DFT results

Q: What does EAM (force field) give for Pt4CuAl10 (I4/mmm)?
A: The lowest ω_opt(Γ) (< 0 if imaginary) is -31.14 1/cm.

Task: estimate the MS2 result for MgSiO3 (Imm2) (relaxed from the Imm2 structure) (remark: doubtful).
Answer: hole effective mass m_h* harmonically averaged over directions 1.311 m_e